Relaxed structures from a DFT study of Si(OEt)4 adsorbed on bare Pd(111)

They can include metastable forms and reference structures, such as a clean host or a free molecule. Learned potentials proposed many of the starting structures, and made any amorphous part.

A slab (C8H20O4Pd64Si), relaxed in r2SCAN+rVV10 with the first 32 atoms held:
97
Lattice="11.0037 0 0 -5.5019 9.5295 0 0 0 31" pbc="T T F"
Pd 0 1.589 5
Pd 2.751 1.589 5
Pd 5.503 1.589 5
Pd 8.254 1.589 5
Pd -1.375 3.971 5
Pd 1.375 3.971 5
Pd 4.127 3.971 5
Pd 6.878 3.971 5
Pd -2.751 6.354 5
Pd 0 6.354 5
Pd 2.751 6.354 5
Pd 5.503 6.354 5
Pd -4.127 8.736 5
Pd -1.375 8.736 5
Pd 1.375 8.736 5
Pd 4.127 8.736 5
Pd 1.375 0.794 7.246
Pd 4.127 0.794 7.246
Pd 6.878 0.794 7.246
Pd 9.629 0.794 7.246
Pd 0 3.177 7.246
Pd 2.751 3.177 7.246
Pd 5.503 3.177 7.246
Pd 8.254 3.177 7.246
Pd -1.375 5.559 7.246
Pd 1.375 5.559 7.246
Pd 4.127 5.559 7.246
Pd 6.878 5.559 7.246
Pd -2.751 7.942 7.246
Pd 0 7.942 7.246
Pd 2.751 7.942 7.246
Pd 5.503 7.942 7.246
Pd -1.37 2.378 9.473
Pd 1.378 2.38 9.477
Pd 4.126 2.38 9.478
Pd 6.879 2.38 9.478
Pd -2.751 4.764 9.476
Pd 0.003 4.769 9.483
Pd 2.754 4.769 9.486
Pd 5.504 4.762 9.478
Pd -4.122 7.149 9.475
Pd -1.367 7.142 9.487
Pd 1.381 7.143 9.502
Pd 4.124 7.142 9.482
Pd -5.499 9.527 9.476
Pd -2.747 9.528 9.479
Pd 0.006 9.524 9.484
Pd 2.746 9.522 9.484
Pd 0.011 1.578 11.744
Pd 2.756 1.577 11.745
Pd 5.504 1.59 11.733
Pd 8.271 1.589 11.729
Pd 1.385 3.942 11.728
Pd -1.376 3.953 11.723
Pd 4.143 3.951 11.74
Pd 6.888 3.962 11.741
Pd -2.75 6.345 11.739
Pd 5.531 6.348 11.724
Pd -4.117 8.73 11.745
Pd -1.384 8.735 11.736
Pd 4.152 8.738 11.724
Pd -0.009 6.343 11.763
Pd 2.78 6.33 11.768
Pd 1.376 8.737 11.759
H 0.642 4.285 14.018
H 8.161 0.711 14.098
H 5.802 1.558 14.068
H 4.572 4.346 14.119
H -1.821 4.741 14.061
H 4.945 6.824 14.127
O 2.937 6.424 14.231
O 1.347 8.662 14.229
O 0.297 6.297 14.367
C 7.407 0.333 14.806
C 0.189 4.922 14.797
C 4.246 6.348 14.831
Si 1.608 7.159 14.811
C 6.315 1.35 15.02
C -1.263 4.574 14.994
C 4.614 4.905 15.066
H -1.361 3.519 15.261
H 6.743 2.289 15.376
H 5.635 4.838 15.447
H 7.913 0.083 15.745
H 5.572 0.997 15.738
H 0.762 4.784 15.722
H 3.933 4.435 15.779
H -1.716 5.189 15.776
H 4.245 6.918 15.764
O 1.79 7.203 16.429
H -0.102 8.039 16.691
C 0.769 7.732 17.283
H -0.067 5.822 17.825
H 1.171 8.625 17.771
C 0.371 6.696 18.309
H 1.241 6.375 18.882
H -0.367 7.111 18.999

A slab (C8H20O4Pd64Si), relaxed in r2SCAN+rVV10 with the first 32 atoms held:
97
Lattice="11.0037 0 0 -5.5019 9.5295 0 0 0 31" pbc="T T F"
Pd 0 1.589 5
Pd 2.751 1.589 5
Pd 5.503 1.589 5
Pd 8.254 1.589 5
Pd -1.375 3.971 5
Pd 1.375 3.971 5
Pd 4.127 3.971 5
Pd 6.878 3.971 5
Pd -2.751 6.354 5
Pd 0 6.354 5
Pd 2.751 6.354 5
Pd 5.503 6.354 5
Pd -4.127 8.736 5
Pd -1.375 8.736 5
Pd 1.375 8.736 5
Pd 4.127 8.736 5
Pd 1.375 0.794 7.246
Pd 4.127 0.794 7.246
Pd 6.878 0.794 7.246
Pd 9.629 0.794 7.246
Pd 0 3.177 7.246
Pd 2.751 3.177 7.246
Pd 5.503 3.177 7.246
Pd 8.254 3.177 7.246
Pd -1.375 5.559 7.246
Pd 1.375 5.559 7.246
Pd 4.127 5.559 7.246
Pd 6.878 5.559 7.246
Pd -2.751 7.942 7.246
Pd 0 7.942 7.246
Pd 2.751 7.942 7.246
Pd 5.503 7.942 7.246
Pd 2.754 0 9.479
Pd -1.372 2.378 9.474
Pd 1.377 2.381 9.48
Pd 4.127 2.381 9.477
Pd 6.882 2.39 9.487
Pd -2.751 4.766 9.491
Pd 0.005 4.763 9.474
Pd 2.755 4.766 9.477
Pd 5.51 4.759 9.491
Pd -4.12 7.144 9.487
Pd -1.381 7.139 9.49
Pd 1.377 7.147 9.479
Pd 4.129 7.145 9.477
Pd 0.005 9.526 9.473
Pd 2.752 9.528 9.479
Pd 5.503 9.525 9.478
Pd 0.015 1.579 11.74
Pd 2.762 1.584 11.743
Pd 5.503 1.572 11.726
Pd 8.269 1.567 11.734
Pd -1.35 3.953 11.72
Pd 1.394 3.962 11.737
Pd 4.127 3.962 11.736
Pd 0.024 6.349 11.733
Pd 2.76 6.347 11.743
Pd 5.493 6.355 11.731
Pd -4.124 8.742 11.732
Pd -1.355 8.738 11.73
Pd 1.387 8.727 11.744
Pd 4.133 8.728 11.742
Pd 6.887 3.962 11.77
Pd -2.74 6.351 11.77
H -1.078 3.611 13.94
H -3.981 8.759 14.032
H 7.798 1.44 14.084
H 5.55 2.575 14.073
H -1.612 7.939 14.095
O 7.003 3.997 14.197
O -2.875 6.33 14.186
H 1.274 4.308 14.375
H 0.191 5.702 14.431
C 6.335 2.856 14.788
C -2.37 7.549 14.788
C 0.451 4.766 14.938
C 7.285 1.705 15.022
C -0.731 3.828 14.972
C -3.487 8.539 14.993
Si 7.846 5.034 15.145
H 6.727 0.824 15.348
H -0.466 2.867 15.422
H -3.089 9.48 15.38
H 5.849 3.179 15.715
O -1.799 4.383 15.749
H -1.871 7.304 15.733
H -4.238 8.149 15.682
H 8.039 1.946 15.773
H 0.8 4.993 15.947
O 6.97 5.485 16.43
H 7.612 4.11 17.847
C 7.207 5.126 17.792
H -1.869 6.061 17.987
H 6.232 5.131 18.285
H -3.24 7.122 18.372
C -2.854 6.105 18.455
H -2.74 5.864 19.514

A slab (C8H20O4Pd64Si), relaxed in r2SCAN+rVV10 with the first 32 atoms held:
97
Lattice="11.0037 0 0 -5.5019 9.5295 0 0 0 31" pbc="T T F"
Pd 0 1.589 5
Pd 2.751 1.589 5
Pd 5.503 1.589 5
Pd 8.254 1.589 5
Pd -1.375 3.971 5
Pd 1.375 3.971 5
Pd 4.127 3.971 5
Pd 6.878 3.971 5
Pd -2.751 6.354 5
Pd 0 6.354 5
Pd 2.751 6.354 5
Pd 5.503 6.354 5
Pd -4.127 8.736 5
Pd -1.375 8.736 5
Pd 1.375 8.736 5
Pd 4.127 8.736 5
Pd 1.375 0.794 7.246
Pd 4.127 0.794 7.246
Pd 6.878 0.794 7.246
Pd 9.629 0.794 7.246
Pd 0 3.177 7.246
Pd 2.751 3.177 7.246
Pd 5.503 3.177 7.246
Pd 8.254 3.177 7.246
Pd -1.375 5.559 7.246
Pd 1.375 5.559 7.246
Pd 4.127 5.559 7.246
Pd 6.878 5.559 7.246
Pd -2.751 7.942 7.246
Pd 0 7.942 7.246
Pd 2.751 7.942 7.246
Pd 5.503 7.942 7.246
Pd 0.003 0.001 9.478
Pd -1.372 2.379 9.477
Pd 1.379 2.379 9.479
Pd 4.133 2.377 9.485
Pd 6.875 2.377 9.48
Pd -2.745 4.761 9.472
Pd 0.002 4.763 9.477
Pd 2.75 4.761 9.475
Pd 5.502 4.764 9.475
Pd -4.124 7.146 9.476
Pd 1.378 7.149 9.481
Pd 4.128 7.146 9.477
Pd -1.371 7.156 9.486
Pd -2.743 9.526 9.486
Pd 0.006 9.527 9.502
Pd 2.747 9.523 9.488
Pd 0.01 1.584 11.746
Pd 2.748 1.592 11.738
Pd 8.278 1.587 11.726
Pd -1.363 3.962 11.743
Pd 1.383 3.958 11.744
Pd 4.134 3.969 11.737
Pd 6.89 3.977 11.72
Pd -2.743 6.335 11.724
Pd 0.008 6.326 11.729
Pd 2.767 6.328 11.728
Pd 5.513 6.346 11.738
Pd -4.127 8.729 11.735
Pd 4.15 8.728 11.737
Pd 5.506 1.598 11.762
Pd -1.378 8.735 11.766
Pd 1.397 8.712 11.77
H 7.695 2.025 13.963
H 6.164 4.006 14.043
H 2.713 6.189 14.037
H -3.808 8.213 13.962
H -1.718 6.843 14.154
O 1.382 8.474 14.241
H 3.428 8.59 14.193
O -1.256 8.848 14.296
O 5.77 1.423 14.441
C 6.964 2.155 14.782
C -1.917 7.681 14.838
C -3.397 7.944 14.948
C 2.654 8.18 14.857
Si 0.176 9.378 14.864
C 6.628 3.612 14.96
C 2.811 6.69 15.014
H 7.538 4.185 15.151
H -3.914 7.04 15.281
H 3.802 6.454 15.407
H -3.612 8.759 15.64
H 7.409 1.737 15.695
H 2.051 6.282 15.684
H 5.926 3.761 15.785
H -1.482 7.443 15.815
H 2.709 8.688 15.824
H 3.452 1.12 16.41
O 0.302 9.223 16.482
H 5.751 1.613 17.254
C 5.293 0.634 17.43
C 3.785 0.751 17.382
H -2.185 9.312 17.568
H 3.442 1.451 18.147
H 5.624 0.284 18.41

A slab (C8H20O4Pd64Si), relaxed in r2SCAN+rVV10 with the first 32 atoms held:
97
Lattice="11.0037 0 0 -5.5019 9.5295 0 0 0 31" pbc="T T F"
Pd 0 1.589 5
Pd 2.751 1.589 5
Pd 5.503 1.589 5
Pd 8.254 1.589 5
Pd -1.375 3.971 5
Pd 1.375 3.971 5
Pd 4.127 3.971 5
Pd 6.878 3.971 5
Pd -2.751 6.354 5
Pd 0 6.354 5
Pd 2.751 6.354 5
Pd 5.503 6.354 5
Pd -4.127 8.736 5
Pd -1.375 8.736 5
Pd 1.375 8.736 5
Pd 4.127 8.736 5
Pd 1.375 0.794 7.246
Pd 4.127 0.794 7.246
Pd 6.878 0.794 7.246
Pd 9.629 0.794 7.246
Pd 0 3.177 7.246
Pd 2.751 3.177 7.246
Pd 5.503 3.177 7.246
Pd 8.254 3.177 7.246
Pd -1.375 5.559 7.246
Pd 1.375 5.559 7.246
Pd 4.127 5.559 7.246
Pd 6.878 5.559 7.246
Pd -2.751 7.942 7.246
Pd 0 7.942 7.246
Pd 2.751 7.942 7.246
Pd 5.503 7.942 7.246
Pd 0.007 0.001 9.479
Pd 8.258 -0.001 9.472
Pd -1.368 2.38 9.476
Pd 1.377 2.383 9.476
Pd 4.129 2.384 9.477
Pd 6.883 2.381 9.478
Pd -2.748 4.764 9.476
Pd 0.003 4.773 9.485
Pd 2.756 4.764 9.477
Pd 5.506 4.766 9.481
Pd -4.124 7.147 9.479
Pd 1.372 7.14 9.491
Pd 4.129 7.148 9.478
Pd -1.369 7.152 9.495
Pd -2.74 9.524 9.49
Pd -0.001 9.528 9.485
Pd 0.015 1.581 11.748
Pd 2.756 1.594 11.727
Pd 5.524 1.603 11.729
Pd 8.276 1.587 11.74
Pd -1.37 3.95 11.726
Pd 1.397 3.96 11.731
Pd 4.144 3.971 11.742
Pd 6.89 3.967 11.741
Pd -2.756 6.339 11.728
Pd 2.778 6.346 11.738
Pd 5.514 6.348 11.743
Pd -4.122 8.73 11.739
Pd 1.407 8.746 11.718
Pd 4.151 8.732 11.736
Pd 0.015 6.344 11.774
Pd -1.362 8.733 11.775
H 1.653 9.03 13.903
H 5.342 1.703 14.039
H 1.56 4.603 14.032
H 2.979 0.851 14.066
H -0.924 4.318 14.068
O -0.516 6.31 14.216
O -1.268 8.782 14.203
H 2.351 7.432 14.267
C 2.02 8.376 14.724
H 3.966 9.244 14.715
C 3.728 0.48 14.779
C -0.423 4.986 14.785
C 4.82 1.5 14.989
C 1.013 4.568 14.988
Si -0.537 7.655 15.144
H 4.388 2.444 15.329
H 1.053 3.541 15.359
C 3.16 9.06 15.432
O 0.947 8.111 15.632
H 3.215 0.235 15.715
H 5.558 1.161 15.719
H -0.988 4.968 15.721
H 1.526 5.222 15.697
H 8.341 0.49 15.845
H 3.545 8.436 16.241
O -1.401 7.414 16.49
C -0.974 7.641 17.835
H 0.587 6.16 17.856
H -0.284 8.489 17.867
H -1.001 5.555 18.37
C -0.32 6.406 18.412
H -1.87 7.906 18.401
H -0.044 6.576 19.455

The free adsorbate (C8H20O4Si), relaxed in r2SCAN+rVV10:
33
C8H20O4Si
Si -0.008 0.223 -0.439
C -2.614 -2.702 -0.846
C -1.226 -2.133 -0.677
O -1.299 -0.709 -0.748
H -3.035 -2.396 -1.804
H -3.273 -2.346 -0.053
H -2.584 -3.793 -0.809
H -0.557 -2.498 -1.463
H -0.801 -2.436 0.288
C 2.833 -1.835 -0.47
C 2.6 -0.411 -0.925
O 1.252 -0.228 -1.355
H 3.879 -1.98 -0.195
H 2.213 -2.06 0.399
H 2.585 -2.535 -1.27
H 2.836 0.289 -0.118
H 3.235 -0.169 -1.781
C -0.427 4.09 -1.086
C 0.348 2.84 -0.743
O -0.537 1.722 -0.776
H -0.866 4.002 -2.08
H -1.233 4.248 -0.369
H 0.229 4.961 -1.07
H 1.162 2.683 -1.46
H 0.797 2.929 0.255
C -1.178 -0.498 2.737
C -0.251 0.581 2.218
O 0.516 0.118 1.106
H -0.61 -1.388 3.01
H -1.713 -0.145 3.621
H -1.912 -0.771 1.978
H -0.822 1.472 1.932
H 0.463 0.877 2.991

A slab (C8H20O4Pd64Si), relaxed in rev-vdW-DF2 with the first 32 atoms held:
97
Lattice="11.0752 0 0 -5.5376 9.5914 0 0 0 31.2015" pbc="T T F"
Pd 0 1.599 5.032
Pd 2.769 1.599 5.032
Pd 5.539 1.599 5.032
Pd 8.308 1.599 5.032
Pd -1.384 3.997 5.032
Pd 1.384 3.997 5.032
Pd 4.154 3.997 5.032
Pd 6.923 3.997 5.032
Pd -2.769 6.395 5.032
Pd 0 6.395 5.032
Pd 2.769 6.395 5.032
Pd 5.539 6.395 5.032
Pd -4.154 8.793 5.032
Pd -1.384 8.793 5.032
Pd 1.384 8.793 5.032
Pd 4.154 8.793 5.032
Pd 1.384 0.799 7.293
Pd 4.154 0.799 7.293
Pd 6.923 0.799 7.293
Pd 9.692 0.799 7.293
Pd 0 3.198 7.293
Pd 2.769 3.198 7.293
Pd 5.539 3.198 7.293
Pd 8.308 3.198 7.293
Pd -1.384 5.595 7.293
Pd 1.384 5.595 7.293
Pd 4.154 5.595 7.293
Pd 6.923 5.595 7.293
Pd -2.769 7.994 7.293
Pd 0 7.994 7.293
Pd 2.769 7.994 7.293
Pd 5.539 7.994 7.293
Pd 2.766 0.002 9.54
Pd 11.073 0 9.537
Pd -1.383 2.396 9.532
Pd 1.382 2.399 9.537
Pd 4.147 2.398 9.537
Pd 6.919 2.399 9.537
Pd -0.002 4.803 9.54
Pd 2.766 4.803 9.546
Pd 5.534 4.796 9.538
Pd 8.302 4.798 9.535
Pd -4.155 7.198 9.536
Pd -1.383 7.192 9.544
Pd 4.145 7.191 9.543
Pd 0 9.589 9.544
Pd 2.759 9.588 9.543
Pd 1.385 7.193 9.56
Pd 0.001 1.595 11.815
Pd 2.765 1.595 11.816
Pd 5.532 1.606 11.804
Pd 8.315 1.605 11.797
Pd -1.392 3.986 11.79
Pd 1.382 3.978 11.8
Pd 4.159 3.983 11.808
Pd 6.923 3.994 11.81
Pd -2.776 6.391 11.81
Pd -0.018 6.391 11.829
Pd 2.784 6.38 11.844
Pd 5.554 6.394 11.799
Pd -4.154 8.792 11.817
Pd -1.401 8.797 11.806
Pd 1.375 8.801 11.831
Pd 4.166 8.799 11.796
H 8.24 0.691 14.225
H 5.901 1.609 14.246
H 0.38 4.343 14.163
H 4.292 4.186 14.278
H -2.042 5.003 14.317
O 2.902 6.46 14.343
H 4.952 6.613 14.311
O 1.345 8.727 14.363
O 0.224 6.388 14.5
C 7.486 0.319 14.946
Si 1.574 7.207 14.945
C 0.02 5.026 14.958
C 4.173 6.222 14.994
C 6.418 1.362 15.194
C 4.36 4.74 15.235
C -1.452 4.809 15.231
H -1.627 3.765 15.534
H 6.877 2.287 15.576
H 5.356 4.551 15.663
H 8.008 0.045 15.879
H 5.667 1.008 15.916
H 3.594 4.348 15.922
H 0.627 4.845 15.864
H 4.209 6.793 15.936
H -1.813 5.479 16.027
O 1.771 7.224 16.575
H -0.191 7.882 16.916
C 0.752 7.711 17.467
H 1.085 8.684 17.867
H 0.17 5.758 18.201
C 0.54 6.717 18.591
H 1.483 6.535 19.125
H -0.198 7.106 19.308

A slab (C8H20O4Pd64Si), relaxed in vdW-DF2 with the first 32 atoms held:
97
Lattice="11.5682 0 0 -5.7841 10.0183 0 0 0 32.5903" pbc="T T F"
Pd 0 1.671 5.256
Pd 2.892 1.671 5.256
Pd 5.785 1.671 5.256
Pd 8.677 1.671 5.256
Pd -1.446 4.175 5.256
Pd 1.445 4.175 5.256
Pd 4.339 4.175 5.256
Pd 7.231 4.175 5.256
Pd -2.892 6.68 5.256
Pd 0 6.68 5.256
Pd 2.892 6.68 5.256
Pd 5.785 6.68 5.256
Pd -4.339 9.184 5.256
Pd -1.446 9.184 5.256
Pd 1.445 9.184 5.256
Pd 4.339 9.184 5.256
Pd 1.445 0.835 7.618
Pd 4.339 0.835 7.618
Pd 7.231 0.835 7.618
Pd 10.123 0.835 7.618
Pd 0 3.34 7.618
Pd 2.892 3.34 7.618
Pd 5.785 3.34 7.618
Pd 8.677 3.34 7.618
Pd -1.446 5.844 7.618
Pd 1.445 5.844 7.618
Pd 4.339 5.844 7.618
Pd 7.231 5.844 7.618
Pd -2.892 8.349 7.618
Pd 0 8.349 7.618
Pd 2.892 8.349 7.618
Pd 5.785 8.349 7.618
Pd 0.001 0 9.959
Pd 2.894 0.001 9.963
Pd -1.443 2.502 9.955
Pd 1.447 2.505 9.96
Pd 4.334 2.504 9.958
Pd 7.229 2.505 9.96
Pd 0 5.014 9.961
Pd 2.892 5.018 9.971
Pd 5.784 5.008 9.959
Pd 8.674 5.011 9.959
Pd -4.336 7.518 9.957
Pd -1.442 7.513 9.964
Pd 1.452 7.511 9.98
Pd 4.334 7.51 9.964
Pd 0.003 10.014 9.966
Pd 2.884 10.014 9.965
Pd 0.008 1.665 12.338
Pd 2.895 1.663 12.34
Pd 5.785 1.672 12.326
Pd 8.69 1.672 12.32
Pd -1.449 4.163 12.315
Pd 1.451 4.153 12.321
Pd 4.351 4.156 12.328
Pd 7.238 4.167 12.335
Pd -2.891 6.673 12.333
Pd -0.01 6.673 12.337
Pd 5.813 6.675 12.317
Pd -4.33 9.181 12.339
Pd -1.455 9.184 12.333
Pd 1.44 9.184 12.346
Pd 4.36 9.19 12.314
Pd 2.918 6.665 12.366
H 8.491 0.633 14.926
H 0.775 4.641 14.881
H 6.113 1.465 15.011
H 4.288 4.443 15.036
H -1.706 5.057 15.021
H 5.164 6.806 14.996
O 3.108 6.872 15.058
O 1.418 9.038 15.168
O 0.43 6.641 15.372
C 7.788 0.267 15.682
C 0.341 5.214 15.709
C 4.381 6.505 15.698
Si 1.764 7.533 15.753
C 6.678 1.284 15.932
C -1.123 4.844 15.921
C 4.434 5.004 15.966
H -1.207 3.775 16.139
H 7.112 2.234 16.257
H 5.413 4.735 16.374
H 8.346 0.057 16.6
H 0.93 5.012 16.61
H 4.491 7.079 16.62
H 5.985 0.93 16.699
H 3.663 4.704 16.681
H -1.551 5.41 16.753
O 2.061 7.564 17.381
H 0.171 8.351 17.874
C 1.083 8.008 18.372
H 0.296 6.036 18.825
H 1.524 8.858 18.899
C 0.772 6.871 19.344
H 1.689 6.511 19.814
H 0.093 7.222 20.126
